DFT results

Formula  Space group  Case  Functional  Remark  Result
amorphous In-Zn oxide (In:Zn = 1:1)  -  O atom (bonded to 3 In and 1 Zn; 3.07 Å from the defect) at an O vacancy holding one H (charge +1; as H on metal; the missing O was bonded to 3 In and 1 Zn; nearest metals Zn at 1.9 Å, In at 2.2 Å, In at 2.6 Å, In at 2.7 Å and Zn at 2.7 Å)  LAK on r2SCAN geometries  such values missed their lab check; a learned potential made the glass  electric quadrupole coupling constant C_Q of the O-17 nucleus -2.55 MHz
H-passivated Si(001)-(2×1) with one Sn atom immediately below the reaction site  -  reaction H* + H* → H2(g) (recombinative desorption) at neighbouring atoms of two dimers in one row (Si-H and Si-H), A = 2.36 nm² per surface cell  r2SCAN+rVV10  -  ΔZPE‡ -0.10 eV; ZPE correction to the reaction energy, with separated products as the final state -0.15 eV
Si₄O₅N₂ glass  -  one Xe atom, single-cell bottleneck in a ring containing 8 silicon, 3 nitrogen and 5 oxygen atoms, center-to-nearest-atom distance 1.74 Å in the pristine glass, closest approach 2.68 Å between Xe and O  PBE0-D3(BJ) on r2SCAN+rVV10 geometries  not checked against measurements; a learned potential made the glass  activation energy for permeation, from the gas phase to the top of the easiest path through the glass 2.61 eV; diffusion energy barrier ΔE_diff (top of the easiest pathway through the glass, with the lowest-energy site as zero) 2.31 eV
gas-phase reaction Al(iPr-amd)I2 → AlI2 + iPr-amd  -  iPr-amd: N,N'-diisopropylacetamidinate  a collision-limit estimate on ωB97M-V//PBE0-D3(BJ) with Lindemann falloff  not checked against measurements  upper bound on the rate constant as log10(k/s⁻¹), 300 °C, 100 Pa N₂ -26.4
a-SiO₂ slab with 4.1 surface OH per nm²  -  MoO2Cl2 adsorbed on a full inhibitor layer of ethanol (bound by EtOH + OH* → C2H5O* + H2O; 3.4 per nm²), A = 1.45 nm² per cell  rev-vdW-DF2//r2SCAN+rVV10  not checked against measurements; one patch of a glass that a learned potential made; the slab has a lower form  molecular ΔE_ads (negative for binding) -0.46 eV
monolayer of SnSe isostructural with SnS  -  nonpolar phase at the polar phase's lattice constants, under -2% biaxial strain  r2SCAN+rVV10  not checked against measurements  total energy with respect to the polar structure 39.10 meV per 4-atom cell
gas-phase dissociative electron attachment e⁻ + GaMe3(SMe2) → GaMe3⁻ + Me2S  -  -  B2GP-PLYP-D3(BJ)//ωB97X-D3(BJ)  not checked against measurements  reaction threshold energy from thermochemistry at 0 K 0.80 eV
gas-phase HfOBr₂ fragmenting into HfOBr and atomic bromine  -  -  r2SCAN-D4//ωB97X-D3(BJ)  not checked against measurements  bond dissociation energy (BDE) at 0 K 4.35 eV
F on O's site in amorphous InGaZnO4  -  at an O site originally bonded to Ga at 1.82 Å, Zn at 2.01 Å, In at 2.11 Å, Fermi level at the conduction band minimum, against ½F2 and ½O2  HISS  a learned potential made the glass; not checked against measurements; one site in one model; the ion has left its site, so it's more like an interstitial near a neutral vacancy  ΔE_f (charge -1) -0.13 eV
amorphous In-Ga-Zn-O (In:Ga:Zn = 4:2:3)  -  O atom (bonded to 3 In; 2.66 Å from the defect) at an O vacancy (charge 0; the missing O was bonded to 1 In, 1 Ga and 1 Zn; nearest metals Ga at 1.5 Å, In at 1.7 Å, Zn at 2.3 Å, In at 3.2 Å and Zn at 3.4 Å)  LAK on r2SCAN geometries  such values missed their lab check; a learned potential made the glass  electric quadrupole coupling constant C_Q of the O-17 nucleus 4.28 MHz
the reaction NH2NH* → NHNH* + H* on Rh(211)  -  -  harmonic transition-state theory on RPBE//rev-vdW-DF2  -  log10 k_f(200 °C) in s⁻¹ 3.0; log10 k_f(300 °C) in s⁻¹ 4.8; log10 k_f(400 °C) in s⁻¹ 6.1; log10 of the reverse reaction rate per site in s⁻¹ at unit coverages and 300 °C 3.7
cubic Y2O3  Ia-3  F on O's site next to interstitial H, charge 0, atom: O with 4 Y at 2.19 to 2.35 Å, 4.6 Å from the defect  r2SCAN ΔSCF  such values missed their lab check  O 1s core-level shift relative to the perfect crystal 0.25 eV; initial-state term of ΔE_B(O 1s) (defective minus perfect crystal) 0.22 eV; final-state contribution to the O 1s core-level shift relative to the perfect crystal 0.03 eV
Y₂Si₂O₇ glass  -  reaction Si-O + H2O → Si-OH + H-O of one molecule with one Si-O bond, at one 1.7 Å bond picked for a low product, with the attacked Si bonded to 4 O, and the leaving O to 2 Si and 1 Y at angles of 128° and 139° to the bond, before the molecule comes  r2SCAN+rVV10  a learned potential made the glass  Bader charge on the attacked Si atom 3.22 e; Bader effective charge of the departing O atom -1.65 e
amorphous In-Ga-Zn-O (In:Ga:Zn = 2:1:1)  -  Zn atom (bonded to 4 O at 1.94 to 2.05 Å), non-defective cell, melt-quench realization 6  r2SCAN  such values missed their lab check; a learned potential made the glass; the sign means little, as η is near 1  ⁶⁷Zn quadrupolar coupling constant C_Q -21.9 MHz; quadrupolar asymmetry parameter η_Q 0.95
gas-phase N₂⁺ formation via e⁻ + Ni(CO)₂(N₂) → Ni(CO)₂ + N₂⁺ + 2e⁻  -  -  B2GP-PLYP-D3(BJ)//ωB97X-D3(BJ)  not checked against measurements  reaction threshold energy from thermochemistry at 0 K 16.48 eV
polar orthorhombic (Pca21) HfO2 with Ce on 6.25% of the cation sites  -  clamped to the polar phase's (111) plane at +1% biaxial strain, in its own lowest orientation, one quasi-random Hf30Ce2O64 cell  PBEsol  not checked against measurements  theoretical VBM–CBM gap (counting any defect levels) 2.05 eV
HZO  Pc  Cu incorporated on the Hf sublattice, polar orthorhombic phase, Hf and Zr in alternate (001) planes, charge +2, spin 3/2, about C1 symmetry, nucleus: O with 2 Zr at 2.09 Å, 1 O at 2.19 Å and 1 Hf at 2.65 Å, 3.56 Å from the atom with the most spin  r2SCAN on HSE06 geometries  a lower, rearranged state exists  ¹⁷O quadrupole coupling constant -9.39 MHz; site spin magnetisation (Voronoi-cell integration) 0.594 electrons
wurtzite-structure GaN containing 25 at.% magnesium and 25 at.% hafnium relative to total cations  -  zero stress, one Ga₂₄Mg₁₂Hf₁₂N₄₈ special quasirandom structure (SQS)  PBEsol  not checked against measurements  static dielectric constant perpendicular to c at fixed strain 10.88; ε_33^S (static) 14.45
boron phosphide  F-43m  intrinsic stacking fault on (111), periodic images 45 Å apart  HSE06 on r2SCAN geometries  -  theoretical bandgap of the fault-free crystal 1.959 eV
O(2×1)/Mo(110) with threefold-hollow adsorption at θ_O = 0.5  -  surface Mo atom (bonded to 2 H, O and 10 Mo; 1.1 Å below the adsorbate-free surface's top heavy atom) beside the adsorbed product of the step H2 → H* + H* (H2 dissociates at a bond to H), θ = 0.89 nm⁻²  r2SCAN ΔSCF on r2SCAN+rVV10 geometries  the product may have lower forms  molybdenum 3d5/2 electron binding energy below the Fermi level after calibration against a single experimental peak 228.16 eV; E_B(Mo 3d5/2) − E_B(substrate Mo 3d5/2) 0.26 eV; Mo 3d5/2 initial-state shift vs. the substrate line 0.36 eV; Mo 3d5/2 final-state shift vs. the substrate line -0.10 eV
Cu  Fm-3m  cleavage through a sheet of Te on Cu sites in the (111) plane, 4.52 Te per nm² or 1 per 4 primitive cells of the plane, neutral cell, cut between atomic planes 2.06 Å apart  r2SCAN+rVV10 on r2SCAN geometries  not checked against measurements  change in rigid work of separation per Te atom relative to the pure crystal -1.94 eV; σ_max of the rigid traction–separation curve (estimated at the r²SCAN peak position) 14.6 GPa; peak traction change Δσ_max/σ_max,0 relative to the pure crystal (estimated at the r²SCAN peak opening) -39.2 %
amorphous gallium zinc oxide with an atomic Ga:Zn ratio of 5:1  -  O atom (bonded to 3 Ga at 1.86 to 1.92 Å) (the highest in coupling of 3 such), non-defective cell, melt-quench realization 2  LAK on r2SCAN geometries  such values missed their lab check; a learned potential made the glass  electric quadrupole coupling constant C_Q of the O-17 nucleus 5.80 MHz
dissociative ionization of gaseous TiF₂(OH)₂ into TiF(OH)₂ + F⁺ + 2 e⁻ by electron impact  -  -  CCSD(T)//ωB97X-D3(BJ)  not checked against measurements  reaction threshold energy from thermochemistry at 0 K 23.11 eV
titanium dioxide  P4₂/mnm  slip by [001] on (110), interlayer distance across the slip plane: 0.71 Å  r2SCAN  not checked against measurements  γ_us (normal and lateral relaxation) 1223 mJ/m²; position of the unstable stacking fault as a fraction of the slip vector (normal and lateral relaxation) 0.5
(NH₂ + H)/AlN(10-10) at full coverage (one NH₂ atop each surface Al, one H atop each surface N)  -  band of the Al-N stretch of NH bonded to Al and Hf (mixed with the motion of the slab's own bonds; one mode per cell) at the reacting site after the step N-H* + Hf(NEtMe)4 → N-Hf(NEtMe)3* + HNEtMe, in-plane cell area of 0.9 nm²  PBEsol  the product may have lower forms  harmonic frequency 775 1/cm
gaseous Zr(NH2)2⁻  -  doublet, anion of: diamidozirconium  ωB97X-D3(BJ)  -  zero-point energy 1.260 eV; harmonic frequency of the softest vibrational mode 109 1/cm; highest harmonic frequency ω_max 3652 1/cm
Al-doped wurtzite ZnO with Al on 8.33% of cation sites and charge-compensating vacancies on 4.17% of cation sites  -  zero stress, one Zn₄₂Al₄O₄₈ special quasirandom structure (SQS)  r2SCAN  not checked against measurements  cell parameter a 3.225 Å; lattice constant c 5.168 Å
NiAl(110) with 4.3 Cl per nm² on its terrace  -  etch step *AlCl + *Cl → AlCl2(g) (the Al is an adatom, and takes Cl from the terrace), 0.92 nm² cell  transition-state theory on r2SCAN+rVV10  not checked against measurements; a higher saddle may lie on the way; the products lie above the transition state  log10 of the barrier-crossing rate constant in s⁻¹ at 25 °C 10.3; log10 of the barrier-crossing rate constant in s⁻¹ at 250 °C 11.2; log10 of the barrier-crossing rate constant in s⁻¹ at 600 °C 11.8
amorphous In-Ga-Zn-O (In:Ga:Zn = 4:1:1)  -  O atom (bonded to 1 In, 1 Ga and 1 Zn; 3.66 Å from the defect) at an O vacancy (charge 0; the missing O was bonded to 1 In, 1 Ga and 2 Zn; nearest metals Ga at 1.6 Å, In at 1.7 Å, Zn at 2.4 Å, Zn at 2.5 Å and Zn at 3.5 Å)  r2SCAN  such values missed their lab check; a learned potential made the glass  electric quadrupole coupling constant C_Q of the O-17 nucleus 5.35 MHz; quadrupolar asymmetry parameter η_Q 0.47
gaseous BCl3(OH2)  -  name: aquatrichloroboron  ωB97X-D3(BJ)  -  shortest central atom–ligand distance d(B–Cl) 1.800 Å; longest center-to-ligand B–Cl distance 1.820 Å; R_B–O 1.672 Å; smallest chlorine–boron–chlorine angle 114 degrees; ∠(Cl–B–Cl)_max 117 degrees; minimum Cl-B-O angle 103 degrees
NiCuSb₂  P-3m1  -  TASK  not checked against measurements  G/A (ballistic) across (0001) 0.551 ×10¹⁵ S/m²; G/A (ballistic) across (10-10) 0.682 ×10¹⁵ S/m²; G/A (ballistic) across (11-20) 0.691 ×10¹⁵ S/m²; G/A (ballistic) across (10-11) 0.627 ×10¹⁵ S/m²; average Sharvin conductance per unit area over all plane orientations 0.636 ×10¹⁵ S/m²
the gas-phase dissociative electron attachment e⁻ + BF3(PMe3) → BF2(PMe3) + F⁻  -  -  r2SCAN-D4//ωB97X-D3(BJ)  not checked against measurements  reaction threshold energy from thermochemistry at 0 K 3.45 eV